Computed values

Task: estimate the PBE result for Sr4Se3O (Pm-3m).
Answer: theoretical VBM–CBM gap 1.90 eV

Task: estimate the HSEsol result for NaLi2Sb (Fm-3m, no. 225).
Answer: theoretical VBM–CBM gap 1.27 eV